Calculated properties

formula	symmetry	system	functional	substitution energy E_sub [eV]
monoclinic Nb2Ti3C4	C2/m	nitrogen replacing carbon (N_C) (next to 1 Nb and 5 Ti), 1 in 12	r²SCAN+rVV10	-1.98
beta-MoSi2	-	niobium replacing silicon (Nb_Si), 1 in 18	PET-OMAD-S (machine-learned potential)	1.79
tetragonal CuRbO	I4/mmm	zinc replacing copper (Zn_Cu), 1 in 12	DFT (r2SCAN)	0.77
monoclinic ZnLi2GeSe4	Pc	bromine replacing selenium (Br_Se) (site 3 of 4), 1 in 16	DFT (PBEsol)	0.14